First-principles data

Crystal  Space group  Case  Theory  Remark  Conduction band minimum below the vacuum level [eV]
(10-10)-oriented CsNiCl3-type CsCdBr3 surface  -  d_slab = 20.5 Å  TPSS  -  2.64
SnPbO2  P4/nmm  ultrathin sheet, 1L  HSE06@PBE  doubtful  1.57